DFT results

DFT-r2SCAN predicts that a (012)-oriented triclinic Rh6Mn4O19 surface (No. 2) has an electron work function of 5.8 eV.
the study of doping limits (r²SCAN+rVV10, against HSE06's band edges) predicts that K2CdGeSe4 (I-42m) has a lowest Fermi level attainable by p-type doping, referenced to the VBM of 0.14 eV, an n-type Fermi-level limit below EC of 0.57 eV and a max(n-type doping limit below CBM, p-type doping limit above VBM) of 0.57 eV.
G0W0 from r²SCAN (with r²SCAN's spin-orbit coupling added) gives trigonal Ta2Ca4O9 (No. 165) a calculated Eg^dir (G0W0+SOC) of 6.99 eV and a calculated G₀W₀+SOC gap difference Eg(direct) − Eg(fundamental) of 0.00 eV.
vdW-DF-cx gives trigonal Sc2ON2H2 (No. 164) a calculated Eg^dir of 2.90 eV.
DFT-r2SCAN predicts that orthorhombic AuPdO2 (No. 47) has a total magnetic moment per atom of 0.0 Bohr magnetons per atom.
DFT-HSE06 gives triclinic WV7Lu3SiO24 (No. 1) a formation energy of -2.7 eV/atom.
DFT-r2SCAN gives tetragonal NbCu6O8 (No. 97) a degree of elongation of the equilibrium particle shape of 1, an equilibrium crystal shape (ECS) flatness of 1.08, a surface area fraction of the dominant form on the equilibrium crystal shape of 68 %, an average surface energy of the equilibrium crystal shape of 0.48 J/m^2, an energy of formation of a 5 nm nanocrystal of -1.067 eV/atom and an equilibrium morphology sphericity of 0.91.
DFT-PBEsol gives cubic PbRh2Lu (No. 225) a mass density of 13.75 g/cc, an energy relative to the most stable decomposition products of -4 meV per atom and a DOS(EF) of 1.22 per eV per atom.